Computed values

rev-vdW-DF2 run on OH-terminated α-cristobalite SiO2(101) with 4.9 single Si-OH groups per nm², band of the antisymmetric Mo-Cl stretch of Cl bonded to Mo (one mode per cell) at the reacting site after the step O-MoCl4* + H2O → O-MoCl3(OH)* + HCl (earlier: MoCl5 binds at O-H and loses Cl as HCl), 1.6 nm² cell (remark: the product may have lower forms) finished: average bond length for the stretching mode = 2.285 Å